First-principles data

Within r2SCAN, Sc4Au6CuAg (I4mm) is found to have a DOS near E_F (about ±0.4 eV) of 0.334 states/eV per atom.
Within TM, ordered GeS0.5Se1.5 (P-1) is found to have a DOS near E_F (about ±0.4 eV) of 0.333 states/eV per atom.
CaHfZrIr2 (I-4m2) was studied in HSE06, where its DOS near E_F (about ±0.4 eV) equals 0.528 states/eV per atom, its highest phonon frequency at q = 0 for the cell used in the calculation equals 248.1 cm⁻¹ and its enthalpy of mixing ΔH_mix from the I4/mmm end members CaHf2Ir2 and CaZr2Ir2 equals 0.654 meV atom⁻¹.
Within HSE06, intermetallic Hf3Ir6Zn2Ga (Immm) is found to have a DOS near E_F (about ±0.4 eV) of 0.214 states/eV per atom.
Within HISS, TaVIr6Al4 (I4/mmm) is found to have a DOS near E_F (about ±0.4 eV) of 0.158 states/eV per atom, a highest phonon frequency at q = 0 for the cell used in the calculation of 430.6 cm⁻¹ and an enthalpy of mixing ΔH_mix from the P4/mmm end members TaIr3Al2 and VIr3Al2 of -45.35 meV atom⁻¹.
Within LDA, Mn6Zn2CN (Fm-3m) is found to have a DOS near E_F (about ±0.4 eV) of 1.124 states/eV per atom, a spin polarization near E_F of 0.65 % and a maximum local spin moment of 1.146 μ_B.
Within rVV10, CdNS3 (R-3) is found to have a DOS near E_F (about ±0.4 eV) of 0.183 states/eV per atom, a Hill-averaged shear modulus G_H of 15.51 GPa, a VRH-averaged elastic modulus E of 41.33 GPa, an elastic constant C11 of 94.77 GPa, an elastic constant C12 of 38.88 GPa and an elastic constant C13 of 23.63 GPa.
ordered ScZn0.75Cd0.25Sn (Imm2) was studied in LDA, where its DOS near E_F (about ±0.4 eV) equals 0.454 states/eV per atom.
Within r2SCAN, ordered Sc4ZrZn0.5Hg0.5 (I4/mmm) (uniaxial strain ∥ [110]: +1%) is found to have a DOS near E_F (about ±0.4 eV) of 1.282 states/eV per atom, an energy relative to the unstrained structure of 0.416 meV atom⁻¹ and a tension-positive uniaxial stress of 0.653 GPa.
yttrium indium scandium telluride (YIn3Sc4Te4) (I4mm) was studied in r2SCAN, where its DOS near E_F (about ±0.4 eV) equals 0.820 states/eV per atom and its highest phonon frequency at q = 0 for the cell used in the calculation equals 252.9 cm⁻¹.
Within optB86b-vdW, barium gallium silicide (Ba2Ga3Si) (P6/mmm) (ε_biax = -2% in the (11-20) plane) is found to have a DOS near E_F (about ±0.4 eV) of 0.506 states/eV per atom.
CuAg3In (Cm) was studied in r2SCAN+D4, where its DOS near E_F (about ±0.4 eV) equals 0.274 states/eV per atom and its enthalpy of mixing ΔH_mix from the I4/m end members Ag4In and Cu4In equals 53.73 meV atom⁻¹.
Within PBEsol, AuGeSeS2 (C2/m) is found to have a DOS near E_F (about ±0.4 eV) of 0.478 states/eV per atom.
titanium gallium nitride (TiGa3N4) (Pm-3m) was studied in PBEsol, where its DOS near E_F (about ±0.4 eV) equals 0.265 states/eV per atom, its Hill-averaged shear modulus G_H equals 114.2 GPa, its VRH-averaged elastic modulus E equals 293.1 GPa, its highest phonon frequency at q = 0 for the cell used in the calculation equals 552.0 cm⁻¹, its enthalpy of mixing ΔH_mix from the Fm-3m end members GaN and TiN equals 135.7 meV atom⁻¹ and its ν_H equals 0.283.
ordered Ca3Mg0.5Cd1.5Ga (I4mm) was studied in LAK, where its DOS near E_F (about ±0.4 eV) equals 0.540 states/eV per atom.
Ga2AlN2As (P3m1) (pressurized to 6 GPa) was studied in PBEsol, where its DOS near E_F (about ±0.4 eV) equals 0.148 states/eV per atom.